DFT results

Crystal, Space group, Theory, Remark, Result
ScSi4B18C, "C2/m, monoclinic", r2SCAN+SOC, "The undoped crystal's own electrons and holes change the coefficient by 10 μV/K or more up to 10¹⁸ per cm³ at 900 K, and the second set's often at heavier doping and lower temperature too. Those values hang on the gap, and on giving electrons and holes the same relaxation time. r2SCAN usually makes a gap too narrow", ni(600 K) 3e+15 per cm³; ni(900 K) 2.6e+17 per cm³
K4BeP2, "R-3m, rhombohedral", r2SCAN+SOC, -, ni(900 K) 1.1e+16 per cm³
TlPrTe2, R-3m, HSE06 hybrid DFT, -, ni(600 K) 3.7e+15 per cm³; ni(900 K) 1.5e+17 per cm³
Ba4Te3Se, "Cmmm, orthorhombic", r2SCAN+SOC, -, ni(900 K) 1.8e+15 per cm³
TiFeCoGa, F-43m, HSE06+SOC, -, ni(600 K) 1.2e+16 per cm³; ni(900 K) 6.8e+17 per cm³
Cu2GaAlTe4, "I-42m, tetragonal", HSE06+SOC, -, ni(600 K) 4.4e+15 per cm³; ni(900 K) 1.6e+17 per cm³
Ag3CrO4Cl, "P4/nmm, tetragonal", r2SCAN+SOC, "The undoped crystal's own electrons and holes change the coefficient by 10 μV/K or more up to 10¹⁸ per cm³ at 900 K, and the second set's often at heavier doping and lower temperature too. Those values hang on the gap, and on giving electrons and holes the same relaxation time. r2SCAN usually makes a gap too narrow. HSE06 gives these bands a gap of 2.25 eV", ni(900 K) 1.9e+17 per cm³
Ba6Hf5S16, "I4/mmm, tetragonal", r2SCAN+SOC, "The undoped crystal's own electrons and holes change the coefficient by 10 μV/K or more up to 10¹⁹ per cm³ at 900 K, and the second set's often at heavier doping and lower temperature too. Those values, of which some even have their sign reversed, hang on the gap, and on giving electrons and holes the same relaxation time. r2SCAN usually makes a gap too narrow. HSE06 gives these bands a gap of 1.32 eV", ni(600 K) 2.3e+16 per cm³; ni(900 K) 6.5e+17 per cm³